Computed values

Pt₈Sn (0 0 1) (I4/mmm, no. 139) (7.9 Å thin film) was studied in r2SCAN, where its work function equals 5.41 eV.
Within HSE06, In substituting for Ge in Ga2Ge2O7 (P21/c) (1 in 8) is found to have a lattice constant a of 5.037 Å, a lattice constant b of 9.878 Å, a lattice constant c of 5.592 Å, a mean distance from the doped site to its 4 nearest neighbours of 2.032 Å and a change in volume per atom of 2.136 %.
NbCoAs (0 1 0) (Pnma, no. 62) (5.6 Å thin film) was studied in PBEsol, where its work function equals 4.45 eV.
The (110) surface of EuHg (Pm-3m) (8.1 Å film) was studied in PBEsol, where its mean distance to the nearest neighbour equals 3.234 Å, its distance between the film's outermost nuclei equals 5.367 Å and its shortest distance between two atoms equals 3.180 Å.